compound, system, theory, remark, average a-axis dynamical effective charge of calcium [e], bb component of the Born effective charge tensor averaged over Ca sites [e], mean Z*cc(Ca) [e], average a-axis dynamical effective charge of zirconium [e], bb component of the Born effective charge tensor averaged over Zr sites [e], mean Z*cc(Zr) [e]
perovskite-phase CaZrO3, "(111) film at -2% biaxial strain, space group P21/c, pseudocubic axes a ≤ b ≤ c", PBEsol on r²SCAN+rVV10 geometries, not checked against measurements, 2.33, 2.45, 2.45, 5.75, 5.85, 5.85